Calculated properties

tetragonal Mn1 O2 Se2 Y2 (P-4m2) | DFT (r2SCAN) | electron effective mass in the ab plane 1.8 m0 | c-axis electron effective mass 44 m0
Sc(NO3)3 (P21/c) | r2SCAN+rVV10 | m_e* along b 2.2 m0 | c-axis electron effective mass 4.0 m0
monoclinic Cl1 H1 Se1 Tl2 (P21/m) | r2SCAN+rVV10 | m_n* at 16° to the bc-plane normal 0.28 m0 | electron effective mass perpendicular to that direction 0.33 m0
hexagonal C1 Ca1 Cs1 F1 O3 (P-62m) | DFT (r2SCAN) | electron effective mass in the ab plane 0.56 m0 | c-axis electron effective mass 0.60 m0
monoclinic Cl6 Sn1 Ti1 Tl1 (C2/c) | r2SCAN+U+rVV10 | electron m* at 20° relative to the a axis 6.0 m0 | electron effective mass at 9° from [101] 16 m0 | m_e* along b 48 m0
orthorhombic Ba3 Bi2 Pt1 Sr1 (Immm) | r2SCAN+rVV10 | m_e* along a 0.51 m0 | m_e* along b 0.51 m0 | c-axis electron effective mass 1.8 m0
C14H10Br2N2 (P21/c) | r2SCAN+rVV10 | m_e* along a 1.1 m0 | m_e* along b 4.0 m0
monoclinic C15H10N2O2S (Cc) | r2SCAN+rVV10 | electron mass 15° off the ab-plane normal 16 m0 | m_e* along b 22 m0 | electron m* at 15° relative to the a axis 43 m0
triclinic C20H12ClFO2S (P-1) | r2SCAN+rVV10 | electron effective mass at 18° from [1−1−1] 3.6 m0 | electron effective mass at 19° from the normal to the ac plane 4.7 m0 | electron m* at 23° relative to the a axis 7.5 m0
monoclinic Cu2 O7 Sr4 (P21/c) | DFT (r2SCAN) | m_e* along b 2.1 m0 | m_n* at 6° to the bc-plane normal 3.1 m0 | conduction-band effective mass at 6° from the c axis 5.4 m0
triclinic H1 S4 Tl1 (P-1) | r2SCAN+rVV10 | electron effective mass at 19° from [1−11] 0.44 m0 | electron effective mass at 30° from [1−1−1] 1.1 m0 | electron effective mass at 13° from [11−1] 2.0 m0
orthorhombic Cl4 K2 Li1 Rb1 (Cmcm) | r2SCAN+rVV10 | m_e* along a 0.46 m0 | c-axis electron effective mass 0.47 m0 | m_e* along b 0.47 m0
NaMgBi (P4/nmm) | r2SCAN+rVV10 | electron effective mass in the ab plane 0.069 m0 | c-axis electron effective mass 0.093 m0
triclinic C16H15IN2 (P-1) | r2SCAN+rVV10 | effective electron mass along a direction 9° from [010] 1.8 m0 | electron m* at 5° relative to the a axis 6.7 m0
trigonal Ga1 K1 O4 Si1 (P31c) | DFT (r2SCAN) | electron effective mass in the ab plane 0.48 m0 | c-axis electron effective mass 0.51 m0
CaCoOS (P63mc) | DFT (r2SCAN) | electron effective mass in the ab plane 4.2 m0 | c-axis electron effective mass 5.4 m0
trigonal Fr1 O8 Se2 Sm1 (P-3) | DFT (r2SCAN) | electron effective mass in the ab plane 0.57 m0 | c-axis electron effective mass 0.64 m0
monoclinic Pa1 Se6 Tl2 Tm2 (C2/m) | r2SCAN+rVV10 | m_e* along b 1.6 m0 | electron m* at 11° relative to the a axis 2.2 m0 | electron mass 11° off the ab-plane normal 5.6 m0
orthorhombic Ge1 Se1 Te3 Zr1 (Cmc21) | r2SCAN+rVV10 | m_e* along a 0.33 m0 | c-axis electron effective mass 0.48 m0 | m_e* along b 2.7 m0
6H-perovskite Ba3HoRu2O9 | DFT (r2SCAN) | electron effective mass in the ab plane 6.5 m0
monoclinic Ag1 Cl4 Na1 (P21/c) | r2SCAN+rVV10 | electron mass 24° off the ab-plane normal 0.98 m0 | electron effective mass at 15° from [10−1] 1.4 m0 | m_e* along b 4.6 m0
orthorhombic Ag2 Mn1 Sn1 Te4 (Pmn21) | r2SCAN+rVV10 | m_e* along a 0.21 m0 | c-axis electron effective mass 0.25 m0 | m_e* along b 0.37 m0
MoTe3 (P21/c) | r2SCAN+rVV10 | m_e* along b 0.71 m0 | electron mass 13° off the ab-plane normal 0.79 m0 | electron m* at 13° relative to the a axis 2.5 m0
rhombohedral At2 Lu2 Si1 (R-3m) | r2SCAN+rVV10 | electron effective mass in the ab plane 0.22 m0 | c-axis electron effective mass 5.3 m0